Formula, Space group, Theory, net magnetic moment μ [μB/atom]
tetragonal LaCuSb2, "P4/nmm, #129", r2SCAN+rVV10, 0.00
cubic MoOsZn4, "F-43m, #216", r²SCAN, 0.00